Calculated properties

According to DFT-PBEsol, LaLiCdAs2 (#156) has a mean electron mass of 0.44 m_e. At the DFT-PBEsol level, zinc selenide (#136) (-0.75% biaxial strain in the (100) plane) shows a mean electron mass of 0.11 m_e. Experiment gives unstrained ZnSe (F-43m) an electron mass of 0.14 m_e (298 K). At the DFT-r2SCAN level, wurtzite zinc telluride (#186) (+2% uniaxial strain along [11-20], other dimensions held) shows a mean electron mass of 0.11 m_e. When unstrained ZnTe (F-43m) is measured, the electron mass is 0.12 m_e (average weighted mass). According to DFT-r2SCAN, Rb2TeCl4Br2 (#139) has a mean electron mass of 0.53 m_e. At the DFT (LDA) level, rubidium tetrathioarsenate (#217) shows a mean electron mass of 0.70 m_e. According to rVV10, C34H44 (#2) (at 1 GPa) (remark: doubtful: the cell isn't fully relaxed) has a mean electron mass of 3.54 m_e. At the DFT-r2SCAN level, Ga2AlAs3 (#8) shows a mean electron mass of 0.09 m_e. At the SOGGA level, Ca2LaTaO6 (#148) shows a mean electron mass of 0.75 m_e. At the rev-vdW-DF2 level, InAl6BN8 (#156) shows a mean electron mass of 0.57 m_e. According to OFR2, PdPbS2Te (C2/m) has a mean electron mass of 0.61 m_e. According to rev-vdW-DF2, lead bromochloride (#65) (on the lattice of CaBrCl) (remark: doubtful) has a mean electron mass of 0.27 m_e. At the DFT-PBEsol level, Li2CN2 (I4/mmm) shows a mean electron mass of 0.74 m_e. At the SCAN+rVV10 level, Cu3TaS3Te (#160) shows a mean electron mass of 1.13 m_e. At the OFR2 level, BaZrSn2O6 (#99) shows a mean electron mass of 0.64 m_e. At the vdW-DF-C09 level, In2Ga2SSe3 (Pm) shows a mean electron mass of 0.14 m_e. According to TASK, B1 cesium fluoride has a mean electron mass of 0.60 m_e.